Calculated properties

[r2SCAN meta-GGA] (110)-oriented TiAu₃Zn₂ surface in P4/mmm, 4.3 Å film: avg. NN distance r_NN = 2.681 Å, slab thickness between the outermost nuclei = 2.480 Å, minimum distance between any two atoms = 2.653 Å
[TM] Ru₃Pt₄NiAl₄ in Cm: DOS near E_F (about ±0.4 eV) = 0.748 states/eV per atom
[r2SCAN meta-GGA] In₂Ga₂BAs₅ in I4̄m2, Bi substitutional on As (Bi_As) (next to 4 Ga), 1 in 25: energy of substitution = 1.36 eV
[r2SCAN meta-GGA] (110)-oriented V₂In surface in I4/mmm, 8.9 Å film: vacuum work function = 4.56 eV